DFT results

crystal  space group  case  method  remark  result
praseodymium oxytelluride (Pr2O2Te)  #139  fluorine dopant on a tellurium site  DD-RSH-CAM  4f levels left out  donor level (+/0) above E_v 2.59 eV; donor level (+/0) below E_c 0.07 eV
Bi7Ta3O18  P1  interstitial H, in the growth that favours it most  r2SCAN with HSE06 band edges  -  formation energy E_f of the defect with charge +1 for a Fermi level at the top of the valence band -1.36 eV; formation energy E_f of the defect with charge -1 for a Fermi level at the top of the valence band 4.10 eV
AgAl3As2Se2  P-4m2  -  r²SCAN  -  ΔE_hull 18 meV atom⁻¹; atomisation energy per atom 3.72 eV per atom; density 4.33 g/cm³
Ba2OTe  #129  fluorine dopant on a tellurium site  r2SCAN+rVV10 with HSE06 band edges  -  number of unpaired electrons (q = +1) 0.00; number of unpaired electrons (q = 0) 1
indium titanate (In2TiO5)  #62  niobium dopant on a titanium site  HSE06  -  donor level (+/0) above E_v 3.69 eV; donor level (+/0) below E_c 0.00 eV
CoSbS3  #62  chlorine dopant on a sulfur site, Wyckoff position 4c at (0.18, 0.25, 0.49), growth conditions giving the defect its lowest formation energy  r2SCAN with HSE06 band edges  -  formation energy (E_F = E_g/2) 0.63 eV
zinc-blende gallium arsenide  -  selenium–vacancy complex (Se(As)–V(Ga))  HSE06  -  acceptor level (0/-) above E_v 0.26 eV; acceptor level (0/-) below E_c 1.09 eV; double acceptor level (-/2-) above E_v 0.46 eV; double acceptor level (-/2-) below E_c 0.89 eV
zinc selenite (ZnSeO3)  #62  chlorine dopant on an oxygen site, 8d site (0.19, 0.08, 0.37), growth conditions most favorable to the defect  r2SCAN with HSE06 band edges  -  formation energy E_f of the defect with charge +1 for a Fermi level at the top of the valence band -0.02 eV; formation energy E_f of the defect with charge 0 for a Fermi level at the top of the valence band 3.00 eV; formation energy E_f of the defect with charge -1 for a Fermi level at the top of the valence band 6.81 eV
Ni31Si12  #150  (10-11)-oriented surface, 2 Ni termination above NiSi  r²SCAN  -  work function Φ 4.6 eV
Sr2ZnPdO5  Cmc21  N on O's site, site 4a at 0 0.27 0.03, in equilibrium with the phases into which the crystal would decompose  r2SCAN with HSE06 band edges  -  formation energy (E_F = E_g/2) 4.17 eV
CsCl-type PtSc  -  (111)-oriented surface, Pt termination above Sc  r²SCAN  -  work function Φ 4.3 eV
rutile titanium dioxide  -  niobium–vacancy complex (Nb(Ti)–V(O))  r²SCAN  sensitive to the host's soft mode; Nb_Ti–v_O(+3) may not be converged  binding energy of the complex for Nb(Ti)^{+} + V(O)^{2+} ⇌ (Nb(Ti)–V(O))^{3+} (energy released on pairing) -0.29 eV